First-principles data

hafnium zirconium nitride (HfZr2N4) (Fd-3m) by a learned potential, Reuss's bound at 300 K, on a structure that the potential relaxed and DFT didn't -> Reuss bulk modulus at room temperature from a machine-learning interatomic potential 219.1 GPa
intermetallic SrCu4Zn2 (Pnma) by a learned potential, Reuss's bound at 300 K, on a structure that the potential relaxed and DFT didn't -> Reuss bulk modulus at room temperature from a machine-learning interatomic potential 69.6 GPa